amorphous SiO2 with 4.1 OH per nm², C atom (in a molecule with no bond to the surface; bonded to H, N and C; one of 2 alike) of intact adsorbed pyridine, coverage 0.69 per nm² by r2SCAN ΔSCF on r2SCAN+rVV10 geometries (remark: its lab check passed, but had no case like this; one small patch, and a learned potential made the glass; the surface is metastable, as it has a lower form) → C 1s BE (vs. E_vac of the adsorbate-free surface, one-point calibration to experiment) 291.31 eV
Ru(0001) with a quarter monolayer of atomic oxygen adsorbed at hcp hollows in a (2×2) arrangement, C atom (bonded to 3 H and C; C-C 1.53 Å) of intact adsorbed SiMe3(NEt2), adsorption density 0.99 nm⁻² by RPBE ΔSCF on r2SCAN+rVV10 geometries (remark: its lab check passed, but had no case like this) → Fermi-referenced C 1s XPS binding energy calibrated to a single measured peak 284.23 eV
clean Mo(110) surface, C atom (bonded to H and 2 C, and to 2 Mo of the surface; one of 2 alike) of intact adsorbed pyrrole, adsorption density 0.89 nm⁻² by PBEsol ΔSCF on r2SCAN+rVV10 geometries (remark: its lab check passed, but had no case like this) → Fermi-referenced C 1s XPS binding energy calibrated to a single measured peak 284.43 eV
amorphous HfO2 with 6.7 OH groups/nm², C atom (bonded to 3 H and C; one of 4 alike) of intact adsorbed Si(OEt)4, adsorption density 0.84 nm⁻² by PBEsol ΔSCF on r2SCAN+rVV10 geometries (remark: its lab check passed, but had no case like this; one small patch, and a learned potential made the glass; a bond of the surface opens) → C 1s BE (vs. E_vac of the adsorbate-free surface, one-point calibration to experiment) 289.64 eV
hydroxylated α-Al2O3(0001) surface with 15.3 bridging OH groups per nm², C atom (in C2H6AlO3; bonded to 3 H and Al) of the adsorbed product of the step O-AlMe2* + O3 → O-AlMe(OOOMe)* (earlier: AlMe3 monomer binds at O-H and loses Me as CH4), adsorption density 0.73 nm⁻² by HSE06 ΔSCF on r2SCAN+rVV10 geometries (remark: its lab check passed, but had no case like this; the product may have lower forms) → C 1s BE (vs. E_vac of the adsorbate-free surface, one-point calibration to experiment) 287.20 eV
bare Si(100), with buckled dimers (p(2×2)), C atom (bonded to 2 H, O and C) of intact adsorbed EtOH, coverage 0.85 per nm² by r2SCAN ΔSCF on r2SCAN+rVV10 geometries (remark: less sure, as electrons probably drifted into a level that the hole pulls down) → C 1s BE (vs. E_vac of the adsorbate-free surface, one-point calibration to experiment) 292.32 eV